cubic Laves phase Ir2La, -3% isotropic strain within the (001) plane
functional: GGA-PBE
crystal density: 15.41 g/cm3
⟨d_NN⟩: 2.812 Å
shortest center-to-vertex distance in the Ir coordination polyhedron: 2.653 Å
maximum first-shell bond length around iridium: 2.745 Å
(001) out-of-plane strain: 3.608 %

InAlSb2 in P3m1
functional: GGA-PBEsol
crystal density: 5.022 g/cm3
⟨d_NN⟩: 2.710 Å
unit-cell parameter a: 4.469 Å
lattice constant c: 7.365 Å
mean distance between the aluminum site and the 4 closest atoms: 2.701 Å

AsBiCr2O6 in R3
functional: GGA-PBE
crystal density: 6.517 g/cm3
⟨d_NN⟩: 1.975 Å
unit-cell parameter a: 5.363 Å
lattice constant c: 14.85 Å
mean distance between the arsenic site and the 6 closest atoms: 2.248 Å

Al2O6ScY in Imm2
functional: GGA-PBEsol
crystal density: 4.816 g/cm3
⟨d_NN⟩: 1.934 Å
unit-cell parameter a: 5.168 Å
length of lattice vector b: 7.380 Å
lattice constant c: 5.131 Å
mean distance between the yttrium site and the 5 closest atoms: 2.278 Å

Ga2InN3 in P6_3/mcm
functional: rev-vdW-DF2
crystal density: 4.768 g/cm3
⟨d_NN⟩: 1.887 Å
unit-cell parameter a: 5.756 Å
mean distance between the gallium site and the 3 closest atoms: 1.852 Å

AuInNi in P6_3/mmc
functional: GGA-PBEsol
crystal density: 13.01 g/cm3
⟨d_NN⟩: 2.632 Å
unit-cell parameter a: 4.447 Å
lattice constant c: 5.523 Å
mean distance between the nickel site and the 11 closest atoms: 2.792 Å

HfSSe in P-3m1, ordered, space group P-3m1, 25% unlike pairs
functional: PBE+D3(BJ)
crystal density: 7.007 g/cm3
⟨d_NN⟩: 2.579 Å

lead(II) chloride (PbCl2) in Fm-3m, +3% strain applied along the [110] axis
functional: GGA-PBEsol
crystal density: 5.523 g/cm3
⟨d_NN⟩: 2.976 Å
shortest center-to-vertex distance in the Pb coordination polyhedron: 2.976 Å
maximum first-shell bond length around lead: 3.038 Å
average transverse strain: -1.115 %
expt.: unstrained PbCl2 (cotunnite, Pnma): density 5.9 g/cm³